We ran SG4 on Mg₅BaP₄ [P3̄m1, trigonal] and found that its harmonic average of the effective mass of holes over crystal directions is 0.286 m₀, its Hill-averaged shear modulus GH is 33.10 GPa, its Hill Young's modulus EH is 83.96 GPa, its c11 is 103.6 GPa and its c12 is 49.47 GPa.
We ran DFT (r2SCAN) on MoSrSe₄ [I4₁/a, tetragonal] and found that its me* is 0.80 m₀.
We ran r2SCAN-L on Mg2InNbO6 [R3] and found that its calculated direct band gap is 3.529 eV.
When BiBa₂K₂Sb [P4̄m2, tetragonal] (1/1 SL) is calculated with DFT-PBEsol (remark: doubtful), the mean high-frequency relative permittivity is 6.549 and the directionally averaged long-wavelength refractive index is 2.559.
We ran DFT (r2SCAN) on GaHgS₂ [I4/mcm, tetragonal] (lattice parameters set to InGaS₂ values) and found that its lowest zone-centre optic mode frequency (negative when imaginary) is -189.3 cm⁻¹.
We ran DFT (r2SCAN) on Pd₃Pt₆ScY₂ [C2/m, monoclinic] (ε_biax = +1.5% in the (010) plane) and found that its average volume per atom is 17 Å3/atom.
We ran N12 on ordered CuIn₀.₅Ga₀.₅Te₂ [I4̄2m, tetragonal] (remark: without LO-TO splitting) and found that its highest phonon wavenumber at q = 0 (without LO–TO splitting) is 212 cm⁻¹.
We ran DFT-PBEsol on Cu2GaAl3 [P-4m2] and found that its formation energy from the elements is -0.2 eV/atom.
We ran DFT (r2SCAN) on ordered Cs₀.₅Rb₀.₅K₂TeH [I4/mmm, tetragonal] ([110] axis strained uniaxially by -4.5%) and found that its a is 7.625 Å, its lattice constant c is 11.25 Å, its mass density is 3.214 g/cc, its mean nearest-neighbour distance is 2.926 Å, its minimum first-shell coordination distance d_min of Te is 3.812 Å and its first-shell Te bond distance (max.) is 3.955 Å.
We ran HISS on ordered Fe₃Sn₀.₅Si₀.₅ [P4/mmm, tetragonal] (remark: doubtful) and found that its average volume per atom is 13 Å3/atom.
When NaRb2TlCl6 [R-3] is calculated with HISS (remark: doubtful), the harmonic average of the effective mass of holes over crystal directions is 1.819 m₀.
Experimentally, HfO2 (monoclinic, P21/c) has a band gap of 5.7 eV. When HfO₂ [C2/m, monoclinic] is calculated with TPSSh, the calculated bandgap energy is 5.6 eV.